Calculated properties

Formula; Symmetry; System; Method; Result; experiment
tetragonal NiPdPt2Fe2; P4mm, tetragonal; -; EAM (force field); wavenumber of the lowest-lying optical phonon at the Brillouin zone centre (negative if imaginary) 64.18 cm⁻¹; -
tetragonal Pd6MnTa; P4/mmm, tetragonal; at 15 GPa; hybrid DFT (HSE06); calculated bandgap 0.00 eV; -
trigonal Hg4Cd2S3Se3; P3m1, trigonal; +2.4% biaxial strain in the (0001) plane; r2SCAN0; calculated direct band gap 1.173 eV; -
monoclinic InSe; C2/m, monoclinic; +1% uniaxial strain along [100]; HSE06+D3; "calculated direct band gap 2.022 eV; total energy per atom referenced to zero strain 0.600 meV/atom; uniaxial stress (tension positive) 0.605 GPa"; unstrained InSe (rhombohedral, R3m): smallest direct gap = 1.35 eV